DFT results

r2SCAN+rVV10 predicts that a neutral Tl-site vacancy (site 2 of 2) in rhombohedral Tl2O [R-3m] (periodic cell with 24 atoms) has a net spin moment of the cell of 1 μB and a largest spin moment on one atom of 0.165 μB. HSE06 hybrid DFT predicts that monoclinic ordered Hg0.2Zn0.7Cd0.1S0.4Se0.6 [Cm] (remark: doubtful: it includes the strain energy of another functional's geometry) has an energy of mixing from HgZn4S2Se3 and HgCd4S2Se3 in the R3m structure of 6.465 meV/atom. r2SCAN meta-GGA predicts that tetragonal Hf2MnRh [P4/mmm] has a lattice constant a of 3.189 Å and a lattice constant c of 6.396 Å. PET-OMAD-S (machine-learned potential) gives the (010) surface of Ti2TaNb3 [P-1] (16.0 Å film) a surface energy of 2.16 J/m2.